Calculated properties

DFT-r2SCAN gives a (0001) slab of W-Mo compound WMo<sub>2</sub> (space group P-3m1) (10.9 Å thick layer) a mean density of states in a window of roughly ±0.2 eV centred on E<sub>F</sub> of 0.625 states/eV per atom.